First-principles data

formula & space group & method & calculated direct band gap [eV] \\
\hline
NaLuSb$_2$O$_6$ & R3, No. 146 & HISS & 3.811 \\